| crystal | system | theory | remark | lg θeq for molecular adsorption at 250 °C, with no reactions considered |
|---|---|---|---|---|
| a-SiO2 (4.1 OH/nm²) | bis(2,4-dimethylpentadienyl)ruthenium adsorbed on a full inhibitor layer of acetic acid (bound by AcOH + OH* → C2H3O2* + H2O; 3.4 per nm²), less one molecule per cell,, 1.45 nm² periodic slab, gas held at 10 Pa | transition-state theory on ωB97M-V//r²SCAN+rVV10 | not checked against measurements; one patch of a glass that a learned potential made; the slab has a lower form; with estimated vibrations | -7.7 |